Task: estimate the PBE0-D3(BJ)//ωB97X-D3(BJ) result for the MnH(CO) + CO dissociation channel of the isolated MnH(CO)₂ molecule (remark: not checked against measurements; a ground state's spin is unsure).
Answer: energy required to break the bond at T = 0 K 0.75 eV

Task: estimate the r2SCAN-D4//ωB97X-D3(BJ) result for cleavage of the ReF₃–O bond in gas-phase ReOF₃ (remark: not checked against measurements).
Answer: energy required to break the bond at T = 0 K 6.53 eV

Q: What does r2SCAN-D4//ωB97X-D3(BJ) give for cleavage of the SiCl₂–F bond in gas-phase SiFCl₂ (remark: not checked against measurements)?
A: The energy required to break the bond at T = 0 K is 4.89 eV.

Task: estimate the PBE0-D3(BJ)//ωB97X-D3(BJ) result for the gas-phase dissociation TiCl3(NMe2) → TiCl3 + NMe2 (remark: not checked against measurements).
Answer: energy required to break the bond at T = 0 K 2.99 eV

Task: estimate the B2GP-PLYP-D3(BJ)//ωB97X-D3(BJ) result for the gas-phase dissociation SnH(NMe2) → Sn(NMe2) + H (remark: not checked against measurements).
Answer: energy required to break the bond at T = 0 K 2.63 eV

Task: estimate the CCSD(T)//ωB97X-D3(BJ) result for cleavage of the CrOBr₂–Br bond in gas-phase CrOBr₃ (remark: not checked against measurements; some of this molecule's thresholds have a large triples correction; spin-contaminated).
Answer: energy required to break the bond at T = 0 K 1.82 eV

Task: estimate the B2GP-PLYP-D3(BJ)//ωB97X-D3(BJ) result for cleavage of the SiCl–Cl bond in gas-phase SiCl₂ (remark: not checked against measurements).
Answer: energy required to break the bond at T = 0 K 4.38 eV

Task: estimate the r2SCAN-D4//ωB97X-D3(BJ) result for the gas-phase dissociation RuF(CO)2 → Ru(CO)2 + F (remark: not checked against measurements).
Answer: energy required to break the bond at T = 0 K 5.00 eV

Q: What does CCSD(T)//ωB97X-D3(BJ) give for the gas-phase dissociation BBr3(OMe2) → BBr3 + Me2O (remark: not checked against measurements)?
A: The energy required to break the bond at T = 0 K is 0.63 eV.

Task: estimate the B2GP-PLYP-D3(BJ)//ωB97X-D3(BJ) result for the gas-phase dissociation Hf(NH2)2 → Hf(NH2) + NH2 (remark: not checked against measurements; the spin-orbit correction may lower a closed shell slightly too much).
Answer: energy required to break the bond at T = 0 K 4.48 eV

Task: estimate the ωB97M-V//ωB97X-D3(BJ) result for the gas-phase dissociation PF5 → PF4 + F (remark: not checked against measurements).
Answer: energy required to break the bond at T = 0 K 5.57 eV

Q: What does r2SCAN-D4//ωB97X-D3(BJ) give for the gas-phase dissociation SiH3(SiMe3) → SiH2(SiMe3) + H (remark: not checked against measurements)?
A: The energy required to break the bond at T = 0 K is 3.56 eV.

Q: What does PBE0-D3(BJ)//ωB97X-D3(BJ) give for the splitting of OsCl(g) into atomic osmium and atomic chlorine (remark: not checked against measurements; includes a large, rough spin-orbit shift)?
A: The energy required to break the bond at T = 0 K is 3.73 eV.

Task: estimate the PBE0-D3(BJ)//ωB97X-D3(BJ) result for the gas-phase dissociation MoCp2Br2 → MoCpBr2 + Cp (remark: not checked against measurements).
Answer: energy required to break the bond at T = 0 K 2.55 eV

Task: estimate the PBE0-D3(BJ)//ωB97X-D3(BJ) result for the gas-phase dissociation Ta(NtBu)(OH)2 → Ta(NtBu)(OH) + OH (remark: not checked against measurements).
Answer: energy required to break the bond at T = 0 K 5.44 eV

Q: What does CCSD(T)//ωB97X-D3(BJ) give for cleavage of the TaHF₂–F bond in gas-phase TaHF₃ (remark: not checked against measurements; a ground state's spin is unsure)?
A: The energy required to break the bond at T = 0 K is 5.98 eV.

Task: estimate the r2SCAN-D4//ωB97X-D3(BJ) result for the MoCl + CO dissociation channel of the isolated MoCl(CO) molecule (remark: not checked against measurements).
Answer: energy required to break the bond at T = 0 K 1.67 eV

Q: What does CCSD(T)//ωB97X-D3(BJ) give for the gas-phase dissociation SiF3(NHMe) → SiF3 + NHMe (remark: not checked against measurements)?
A: The energy required to break the bond at T = 0 K is 4.85 eV.

Q: What does ωB97M-V//ωB97X-D3(BJ) give for the Nb(NH₂) + NH₂ dissociation channel of the isolated Nb(NH₂)₂ molecule (remark: not checked against measurements)?
A: The energy required to break the bond at T = 0 K is 4.01 eV.

Q: What does r2SCAN-D4//ωB97X-D3(BJ) give for the gas-phase dissociation HfCp(OMe) → HfCp + OCH3 (remark: not checked against measurements)?
A: The energy required to break the bond at T = 0 K is 5.15 eV.

Task: estimate the B2GP-PLYP-D3(BJ)//ωB97X-D3(BJ) result for the gas-phase dissociation IrCp(CO) → IrCp + CO (remark: not checked against measurements; a ground state's spin is unsure).
Answer: energy required to break the bond at T = 0 K 3.09 eV

Task: estimate the B2GP-PLYP-D3(BJ)//ωB97X-D3(BJ) result for cleavage of the OsCl₃–O bond in gas-phase OsOCl₃ (remark: not checked against measurements).
Answer: energy required to break the bond at T = 0 K 5.43 eV

Task: estimate the ωB97M-V//ωB97X-D3(BJ) result for the gas-phase dissociation GaMe2Ph → GaMe2 + Ph (remark: not checked against measurements).
Answer: energy required to break the bond at T = 0 K 3.75 eV

Q: What does CCSD(T)//ωB97X-D3(BJ) give for the gas-phase dissociation AlCl3(OH2) → AlCl3 + H2O (remark: not checked against measurements)?
A: The energy required to break the bond at T = 0 K is 1.11 eV.